First-principles data

RbPSe3 [Immm]
functional: r²SCAN
formation enthalpy: -0.6 eV per atom

La3Cs3Te5S [Cm]
functional: vdW-DF
remark: doubtful: it includes the strain energy of another functional's geometry
formation enthalpy: -1.7 eV per atom

In2CdGeSb4 [I-42m]
functional: SG4
formation enthalpy: 0.0 eV per atom

BiAgSF2 [Cmcm]
functional: WC
remark: doubtful: it includes the strain energy of another functional's geometry
formation enthalpy: -1.3 eV per atom